1. amorphous form of InGaZnO$_{4}$, O atom (bonded to 1 In, 1 Ga and 1 Zn; 2.83 Å from the defect) at an O vacancy holding one H (charge -1; as H on metal; the missing O was bonded to 2 Ga and 1 Zn; nearest metals Zn at 1.6 Å, Ga at 1.8 Å, Ga at 1.9 Å, Zn at 3.2 Å and In at 3.3 Å): HSE06 on r²SCAN geometries (remark: such values missed their lab check; a learned potential made the glass; it may ionize in a larger cell; metals trap two of the electrons, and in HSE06 such forms are almost never as stable as charge +1) ¹⁷O quadrupolar coupling constant C_Q 4.12 MHz